First-principles data

cobalt monoxide [No. 186], (10-10) facet, 4.7 Å film by DFT-PBEsol (remark: not the ground state) → magnetic moment 1.05 Bohr magnetons per atom
CaPbO3 [Pnma], (001) surface, 5.7 Å film by MS0 (remark: doubtful: it includes the strain energy of another functional's geometry) → surface energy 0.91 J m-2
Nb2TiVO8 [No. 65] by DFT-PBEsol → volume per atom 10.9 Å³ per atom
YbCuSb [No. 194], neutral copper monovacancy, 24-atom cell by r2SCAN+SOC (remark: doubtful) → DOS within ~0.4 eV of EF 3.721 states/eV per atom